Crystal	Method	Remark	Dissociation enthalpy at 298 K [kJ/mol]
gas-phase reaction [Zn(vinyl)Cl]2 → 2 Zn(vinyl)Cl	CCSD(T)//PBE0-D3(BJ)	not checked against measurements	76.4